Calculated properties

Task: estimate the rev-vdW-DF2//r2SCAN+rVV10 result for atomic O adsorbed on fluorinated α-Al2O3(0001), with 15.3 bridging F per nm² (coverage 0.73 per nm², reacted: OF (with F from the surface, on Al)) (remark: not checked against measurements; other products may be lower).
Answer: ΔE$_{ads}$, reactive, from the gas phase (exothermic < 0) -0.63 eV

Task: estimate the RPBE-D3//r2SCAN+rVV10 result for HCl adsorbed on α-cristobalite SiO$_2$(101) with 4.9 NH$_2$ per nm² (coverage 0.61 per nm², reacted: split into Cl (unbound) and H (on N), 1 Cl-H bond opened) (remark: not checked against measurements; the surface is metastable, as it has a lower form; other products may be lower).
Answer: ΔE$_{ads}$, reactive, from the gas phase (exothermic < 0) -0.66 eV

Q: What does r2SCAN+rVV10 give for SiH3(NMe2) adsorbed on Ge(100)-(2×1), with one OH and one H on each dimer, and every OH on the same side of the row (coverage 0.78 per nm², reacted: SiC2H10NO (with OH from the surface, on Ge)) (remark: not checked against measurements; other products may be lower)?
A: The ΔE$_{ads}$, reactive, from the gas phase (exothermic < 0) is -0.96 eV.

Q: What does rev-vdW-DF2//r2SCAN+rVV10 give for HfCp(NMe2)3 adsorbed on bare rutile SnO2(110) (coverage 0.78 per nm², reacted: split into HfC9H17N2 (on O) and C2H6N (on Sn), 1 Hf-N bond opened) (remark: not checked against measurements; depends on the slab's thickness; other products may be lower)?
A: The ΔE$_{ads}$, reactive, from the gas phase (exothermic < 0) is -2.67 eV.